- V-Al compound V4Al3 (I4/mmm), (100)-oriented surface, d_slab = 7.8 Å: r2SCAN+rVV10 vacuum work function 3.65 eV
- Ti2In5 (P4/mbm), (100) surface, 5.0 Å film: v2-sregTM vacuum work function 3.96 eV
- zirconium cobalt germanide ZrCo4Ge6 (I-42m), (001)-oriented surface, d_slab = 12.8 Å: r²SCAN vacuum work function 5.07 eV
- magnesium iron germanide MgFe6Ge4 (R-3m), (10-11)-oriented surface, d_slab = 4.2 Å: r²SCAN (remark: doubtful) vacuum work function 4.62 eV
- nickel hafnium arsenide NiHfAs2 (Pnma), (001)-oriented surface, d_slab = 6.5 Å: r²SCAN vacuum work function 4.99 eV
- ScSbSe (P4/nmm), (110)-oriented surface, d_slab = 5.4 Å: r2SCAN+rVV10 vacuum work function 3.50 eV
- Mg-Y-Au-Cu compound Mg3Y3AuCu2 (P-62m), (10-10)-oriented surface, d_slab = 12.8 Å: v2-sregTM vacuum work function 3.21 eV
- Y-Ru-Co compound Y2RuCo (Fm-3m), (110)-oriented surface, d_slab = 11.8 Å: GGA-PBEsol vacuum work function 3.62 eV
- Rh-Ni compound RhNi3 (I4/mmm), (100)-oriented surface, d_slab = 5.3 Å: r²SCAN vacuum work function 4.85 eV
- V2CoPd (P4/mmm), (110) surface, 7.4 Å film: DFT-LDA vacuum work function 4.63 eV
- Ca-Ta-Ir compound CaTaIr (P4/nmm), (100)-oriented surface, d_slab = 4.5 Å: BEEF-vdW vacuum work function 3.02 eV
- BaCo2Si2, (101) film, about 11 Å thick (on the ordered crystal's own axes), with As for the outermost Si: r²SCAN (remark: doubtful) vacuum work function 4.25 eV
- HfTaNiSi2 (C2/m), (010) surface, 5.7 Å film: SOGGA vacuum work function 4.45 eV
- Ti-Mn-Pt compound Ti5MnPt6 (Immm), (001)-oriented surface, d_slab = 17.6 Å: r²SCAN (remark: doubtful) vacuum work function 4.43 eV
- tetragonal diiron boride (I4/mcm), (101)-oriented surface, d_slab = 4.8 Å: MS2 vacuum work function 4.29 eV; vs measured: Fe2B (I4/mcm): work function 3.3 eV
- TaMo3C2N2 (P-6m2), (11-20) surface, 5.8 Å film: GGA-PBEsol vacuum work function 4.05 eV
- magnesium lanthanum rhodium germanide MgLaRhGe2 (I-4m2), (100)-oriented surface, d_slab = 6.2 Å: HSEsol vacuum work function 3.70 eV
- iron cobalt germanide FeCo3Ge (Cmcm), (010)-oriented surface, d_slab = 14.1 Å: GGA-PBEsol vacuum work function 4.47 eV
- Ti-Pt-Zn compound Ti2Pt3Zn2 (R-3m), (10-11)-oriented surface, d_slab = 11.2 Å: OFR2 vacuum work function 3.29 eV
- nickel indium nitride Ni6In2N (Fm-3m), (111)-oriented surface, d_slab = 17.3 Å: r2SCAN+rVV10 vacuum work function 4.92 eV
- rhodium nickel telluride RhNi2Te6 (P-31m), (10-10)-oriented surface, d_slab = 5.8 Å: vdW-DF3-opt1 vacuum work function 5.24 eV
- cobalt silicide Co3Si (Cmcm), (010)-oriented surface, d_slab = 11.0 Å: BLYP vacuum work function 4.22 eV
- Sc3As2S (Immm), (010)-oriented surface, d_slab = 8.0 Å: MS-PBEl vacuum work function 3.23 eV
- AuAg2Sn (I-4m2), (100) surface, 8.6 Å film: GGA-PBEsol vacuum work function 4.51 eV